Simulation summary

## tetragonal NaPt4Ge4(100) [I422]
RPBE results
RPBE ΔE_ads(*H): 0.10 eV
energy of adsorption of CO (GGA-RPBE): -0.56 eV
RPBE ΔΔE_ads (H − CO): 0.66 eV

## L21 Co2FeSn(110)
RPBE results
RPBE ΔE_ads(*H): -0.56 eV
energy of adsorption of OH (GGA-RPBE): -0.26 eV
RPBE ΔΔE_ads (H − OH): -0.30 eV

## rhombohedral Pd3Te8(10-10) [R-3]
RPBE results
RPBE ΔE_ads(*H): 0.28 eV
RPBE ΔE_ads(*O): 1.86 eV
hydrogen adsorption energy minus oxygen adsorption energy calculated with the RPBE functional: -1.58 eV

## alpha-WB(112) [I4_1/amd]
RPBE results
RPBE ΔE_ads(*H): -0.08 eV

## orthorhombic Hf3Cu4Si4(121) [Immm]
RPBE results
RPBE ΔE_ads(*H): -0.27 eV

## tetragonal YMn2Si2(001) [I4/mmm]
RPBE results
RPBE ΔE_ads(*H): -0.22 eV
RPBE ΔE_ads(*N): -1.27 eV
hydrogen adsorption energy minus nitrogen adsorption energy calculated with the RPBE functional: 1.058 eV

## trigonal Bi2Sn2S5(0001) [P-3m1]
RPBE results
RPBE ΔE_ads(*H): 1.00 eV

## monoclinic Hf2CuGe2(20-1) [C2/m]
RPBE results
RPBE ΔE_ads(*H): -0.419 eV